DFT results

compound & system & functional & remark & result \\
\hline
gas-phase reaction WCl3 → WCl2 + Cl & - & r2SCAN-D4//PBE0-D3(BJ) & a ground state's spin is unsure & ΔH_298K of reaction 435.8 kJ/mol \\
gas-phase reaction Zn(C2H5)(hfac) → Zn(hfac) + C2H5 & hfac: hexafluoroacetylacetonate & r2SCAN-D4//PBE0-D3(BJ) & not checked against measurements & ΔH_298K of reaction 261.8 kJ/mol \\
gas-phase reaction Mo(NMe2)4 + NH3 → Mo(NH2)(NMe2)3 + HNMe2 & - & ωB97M(2)//PBE0-D3(BJ) & not checked against measurements & ΔH_298K for the reaction 24.4 kJ/mol \\
the gas-phase ligand exchange NbF5 + TiCl4 → NbClF4 + TiCl3F & - & r2SCAN-D4//ωB97X-D3(BJ) & not checked against measurements & 298 K reaction enthalpy 3.1 kJ/mol \\
the gas-phase reaction Al(N(CH3)2)(C2H5)2 → Al(N(CH3)2)(C2H5)(CH2) + CH3 & - & PBE0-D3(BJ) & not checked against measurements & ΔH_298K of reaction 336.0 kJ/mol; Δ$_r$S(298 K, 1 bar) 162 J/(mol K) \\
addition reaction WO$_2$Cl$_2$ + BCl$_3$ → WO(BCl$_2$O)Cl$_3$ in the gas phase & - & PBE0-D3(BJ)//ωB97X-D3(BJ) & not checked against measurements & 298 K reaction enthalpy -88.2 kJ/mol \\
the gas-phase reaction GeH3(OH) → GeH2 + H2O & - & PBE0-D3(BJ) & not checked against measurements & ΔH_298K for the reaction 167.8 kJ/mol; entropy change of the reaction at 298 K and 1 bar 137 J/(mol K) \\
gas-phase reaction SnCl2 + HF → SnFCl + HCl & - & ωB97M-V//PBE0-D3(BJ) & not checked against measurements & ΔH_298K for the reaction 18.4 kJ/mol; ΔG (298 K, 1 bar) 16 kJ/mol; ΔG (500 K, 1 bar) 14 kJ/mol; ΔG (700 K, 1 bar) 13 kJ/mol \\
gas-phase reaction AlH2Br → AlH + HBr & - & ωB97M(2)//PBE0-D3(BJ) & not checked against measurements & ΔH_298K for the reaction 272.8 kJ/mol \\
addition reaction WOCl$_4$ + H$_2$ → WH(OH)Cl$_4$ in the gas phase & - & r2SCAN-D4//ωB97X-D3(BJ) & not checked against measurements & 298 K reaction enthalpy 87.5 kJ/mol \\
gas-phase reaction Ge(OEt)4 → GeH(OEt)3 + MeCHO & - & ωB97M-V//PBE0-D3(BJ) & not checked against measurements & ΔH_298K for the reaction 108.1 kJ/mol; ΔG (298 K, 1 bar) 51 kJ/mol; ΔG (500 K, 1 bar) 10 kJ/mol; ΔG (700 K, 1 bar) -31 kJ/mol \\
gas-phase reaction TaO(OiPr)3 → TaO(OH)(OiPr)2 + propene & - & r2SCAN-D4//PBE0-D3(BJ) & not checked against measurements & ΔH_298K for the reaction 75.7 kJ/mol \\